Computed values

Crystal  Space group  Theory  Result
Fe₃GaO₄F₄  Pm, monoclinic  r2SCAN+U  energy gain ΔE of the spin-spiral (SS) state vs. the lowest collinear state 9.0 meV per magnetic atom; twist rate of the spin spiral 314 ° per nm; real-space periodicity of the spiral magnetic order 11 angstrom; spin-spiral turn angle between the closest neighbors that turn, measured from collinear alignment 84 °
Na₃Cu₃O₄  C2/m, monoclinic  r2SCAN+U  energy gain ΔE of the spin-spiral (SS) state vs. the lowest collinear state 1.4 meV per magnetic atom; twist rate of the spin spiral 241 ° per nm; real-space periodicity of the spiral magnetic order 15 angstrom; spin-spiral turn angle between the closest neighbors that turn, measured from collinear alignment 70 °
ScMn₄Si₂  P4₂/mnm, tetragonal  r2SCAN  energy gain ΔE of the spin-spiral (SS) state vs. the lowest collinear state 0.0 meV per magnetic atom; twist rate of the spin spiral 0 ° per nm; spin-spiral turn angle between the closest neighbors that turn, measured from collinear alignment 0.00 °; relative reduction in the energy cost of a spin twist due to competing magnetic couplings 30 %
MnPdSi  Pnma  r2SCAN  energy gain ΔE of the spin-spiral (SS) state vs. the lowest collinear state 0.0 meV per magnetic atom; twist rate of the spin spiral 0 ° per nm; spin-spiral turn angle between the closest neighbors that turn, measured from collinear alignment 0.00 °
Sr₂IrO₅  P2₁/c, monoclinic  r2SCAN  energy gain ΔE of the spin-spiral (SS) state vs. the lowest collinear state 2.2 meV per magnetic atom; twist rate of the spin spiral 202 ° per nm; real-space periodicity of the spiral magnetic order 18 angstrom; spin-spiral turn angle between the closest neighbors that turn, measured from collinear alignment 55 °
Ca₂CuFeO₃S  P4/nmm, tetragonal  r2SCAN  energy gain ΔE of the spin-spiral (SS) state vs. the lowest collinear state 0.0 meV per magnetic atom; relative reduction in the energy cost of a spin twist due to competing magnetic couplings 100 %; spin-spiral turn angle between the closest neighbors that turn, measured from collinear alignment 0.00 °; twist rate of the spin spiral 0 ° per nm
CuAl2-type FeGe₂  -  r2SCAN  energy gain ΔE of the spin-spiral (SS) state vs. the lowest collinear state 0.0 meV per magnetic atom; twist rate of the spin spiral 0 ° per nm; spin-spiral turn angle between the closest neighbors that turn, measured from collinear alignment 0.00 °; relative reduction in the energy cost of a spin twist due to competing magnetic couplings 65 %
Cs₂BiCu₃F₁₁  Cm, monoclinic  r2SCAN+U  energy gain ΔE of the spin-spiral (SS) state vs. the lowest collinear state 1.0 meV per magnetic atom; spin-spiral turn angle between the closest neighbors that turn, measured from collinear alignment 77 °
rock-salt CrN  -  r2SCAN  energy gain ΔE of the spin-spiral (SS) state vs. the lowest collinear state 0.0 meV per magnetic atom; spin-spiral turn angle between the closest neighbors that turn, measured from collinear alignment 0.00 °; twist rate of the spin spiral 0 ° per nm
NbWO₄  P2/c, monoclinic  r2SCAN+U  energy gain ΔE of the spin-spiral (SS) state vs. the lowest collinear state 0.0 meV per magnetic atom; twist rate of the spin spiral 0 ° per nm; spin-spiral turn angle between the closest neighbors that turn, measured from collinear alignment 0.00 °; relative reduction in the energy cost of a spin twist due to competing magnetic couplings 10 %
FeRhO₃  P6₃/mmc, hexagonal  r2SCAN+U  energy gain ΔE of the spin-spiral (SS) state vs. the lowest collinear state 17.0 meV per magnetic atom; twist rate of the spin spiral 744 ° per nm; real-space periodicity of the spiral magnetic order 5 angstrom; spin-spiral turn angle between the closest neighbors that turn, measured from collinear alignment 60 °
Sr₂Bi₃RuO₁₂  P-1, triclinic  r2SCAN  energy gain ΔE of the spin-spiral (SS) state vs. the lowest collinear state 0.0 meV per magnetic atom; spin-spiral turn angle between the closest neighbors that turn, measured from collinear alignment 0.00 °; twist rate of the spin spiral 0 ° per nm
TiNiSi-type MnCoSi  -  r2SCAN  energy gain ΔE of the spin-spiral (SS) state vs. the lowest collinear state 0.0 meV per magnetic atom; twist rate of the spin spiral 0 ° per nm; spin-spiral turn angle between the closest neighbors that turn, measured from collinear alignment 0.00 °; relative reduction in the energy cost of a spin twist due to competing magnetic couplings 10 %
NiTi2S4  C2/m  r2SCAN  energy gain ΔE of the spin-spiral (SS) state vs. the lowest collinear state 0.0 meV per magnetic atom; spin-spiral turn angle between the closest neighbors that turn, measured from collinear alignment 0.00 °; twist rate of the spin spiral 0 ° per nm
MnFeSi  Pnma, orthorhombic  r2SCAN  energy gain ΔE of the spin-spiral (SS) state vs. the lowest collinear state 0.0 meV per magnetic atom; twist rate of the spin spiral 0 ° per nm; spin-spiral turn angle between the closest neighbors that turn, measured from collinear alignment 0.00 °; relative reduction in the energy cost of a spin twist due to competing magnetic couplings 10 %
MnCo  P4/nmm  r2SCAN  energy gain ΔE of the spin-spiral (SS) state vs. the lowest collinear state 0.0 meV per magnetic atom; twist rate of the spin spiral 0 ° per nm; spin-spiral turn angle between the closest neighbors that turn, measured from collinear alignment 0.00 °; relative reduction in the energy cost of a spin twist due to competing magnetic couplings 15 %